{"formula": "P2SbTi5", "sg": "I4/mcm, #140", "case": "substitutional chlorine impurity at the phosphorus site, 12.5% Cl-doped", "xc": "r²SCAN", "density of states within about 0.4 eV of the Fermi level [states/eV per atom]": 0.575}
{"formula": "Au2Ga2In", "sg": "P63/mmc, #194", "case": "neutral gallium-on-indium antisite, 30 atoms/cell", "xc": "PBEsol", "density of states within about 0.4 eV of the Fermi level [states/eV per atom]": 0.323}
{"formula": "BaSr2Zn", "sg": "C2/m, #12", "case": "substitutional indium impurity at the zinc site, 1 out of 8", "xc": "r²SCAN", "density of states within about 0.4 eV of the Fermi level [states/eV per atom]": 0.957}
{"formula": "Co3CuPd2Se8", "sg": "R3m, #160", "xc": "r²SCAN", "density of states within about 0.4 eV of the Fermi level [states/eV per atom]": 0.400}
{"formula": "InPdRhY", "sg": "F-43m, #216", "case": "neutral indium-on-rhodium antisite, 32 atoms/cell", "xc": "PBEsol", "density of states within about 0.4 eV of the Fermi level [states/eV per atom]": 0.555}
{"formula": "Pd3Pt2", "sg": "I4/mmm, #139", "case": "neutral vacant palladium site (next to 8 Pd and 4 Pt), 25 atoms/cell", "xc": "OFR2", "density of states within about 0.4 eV of the Fermi level [states/eV per atom]": 1.605}
{"formula": "La3TiSb5", "sg": "P63/mcm", "xc": "rev-vdW-DF2", "density of states within about 0.4 eV of the Fermi level [states/eV per atom]": 0.375}
{"formula": "ZrAuInSn", "sg": "Pmmm", "case": "neutral Zr vacancy, 32-atom cell", "xc": "PBEsol", "density of states within about 0.4 eV of the Fermi level [states/eV per atom]": 0.424}
{"formula": "Ba3LaS4", "sg": "P2/c", "case": "neutral Ba vacancy (site 3 of 3), 32-atom cell", "xc": "HSE06", "density of states within about 0.4 eV of the Fermi level [states/eV per atom]": 0.213}
{"formula": "C7GeSi8", "sg": "Pmm2, #25", "case": "neutral vacant carbon site (site 5 of 5), 64 atoms/cell", "xc": "r²SCAN", "density of states within about 0.4 eV of the Fermi level [states/eV per atom]": 0.085}
{"formula": "tetragonal AsCu3S4", "case": "substitutional palladium impurity at the copper site (site 1 of 2), 1 out of 15", "xc": "r2SCAN+rVV10", "density of states within about 0.4 eV of the Fermi level [states/eV per atom]": 0.247}
{"formula": "Al4MgPd3Y2", "sg": "P-4m2, #115", "case": "neutral vacant yttrium site, 40 atoms/cell", "xc": "PBEsol", "density of states within about 0.4 eV of the Fermi level [states/eV per atom]": 0.572}